Computed values

Within r²SCAN+rVV10, a C atom (in C7H10HfN; bonded to 2 H, N and Hf) of the adsorbed product of the step O-Hf(C5H5)(NMe2)2* → O-Hf(C5H5)(NMeCH2)* + HNMe2 (earlier: HfCp(NMe2)3 binds at O-H and loses NMe2 as HNMe2) on hydroxylated α-cristobalite SiO2(101) (single silanols, 4.9 OH/nm²) (adsorbed at an areal density of 0.61/nm²) (remark: the product may have lower forms) is found to have a shortest bond length C-H of 1.09 Å, a longest bond length C-H of 1.10 Å, a bond length C-N of 1.45 Å, a bond length C-Hf of 2.18 Å and a height above the adsorbate-free surface's top heavy atom of 2.4 Å.
A C atom (bonded to 2 H, N and C; C-N 1.41 Å, C-C 1.51 Å) of intact adsorbed NEt3 on O(2×2)/Ru(0001) surface with hcp-site O at 1/4 ML coverage (adsorbed at an areal density of 0.99/nm²) was studied in r²SCAN+rVV10, where its shortest bond length C-H equals 1.09 Å, its longest bond length C-H equals 1.19 Å and its height above the adsorbate-free surface's top heavy atom equals 1.9 Å.